Compound & Case & Method & Remark & Result \\
\hline
single Hf atom on freestanding 1H-WSe$_2$ monolayer with one Se vacancy in the top Se layer & at its adsorption site for approach from above, sheet supercell of 80 atoms & r²SCAN+rVV10 & - & highest filled level relative to the vacuum (on the atom's side) -4.89 eV; lowest empty level relative to the vacuum (on the atom's side) -3.42 eV \\
non-crystalline In–Ga–Zn oxide with [In]:[Ga]:[Zn] = 1:1:4 & O atom (bonded to 1 In and 3 Zn; 3.59 Å from the defect) at an O vacancy holding one H (charge -1; as H on metal; the missing O was bonded to 1 In, 1 Ga and 1 Zn; nearest metals Ga at 2.0 Å, In at 2.1 Å, Zn at 2.4 Å, In at 3.2 Å and Zn at 3.5 Å) & HSE06 on r²SCAN geometries & such values missed their lab check; a learned potential made the glass; it may ionize in a larger cell; metals trap two of the electrons, and in HSE06 such forms are almost never as stable as charge +1 & quadrupole coupling C_Q of ¹⁷O -2.42 MHz \\
bare Mo(110) & intact adsorbed C2H4, coverage 0.89 per nm² & r²SCAN on r²SCAN+rVV10 geometries & at best metastable, as a reacted form is lower & work function with the adsorbate 4.25 eV \\
gas-phase ion-pair formation e⁻ + MoCp2(OH) → MoCp(OH)⁺ + Cp⁻ + e⁻ & - & B2GP-PLYP-D3(BJ)//ωB97X-D3(BJ) & not checked against measurements & thermochemical threshold energy at 0 K 7.72 eV \\